Calculated properties

ordered HgS0.5Se0.5 (space group P-4m2) was studied in PET-OMAD-S+D3(BJ) (machine-learned potential), where its V/N equals 26.2 A^3/atom.
ordered Ga0.5Al0.5P (space group Pmn21) was studied in r²SCAN+D4, where its K0 equals 91 GPa.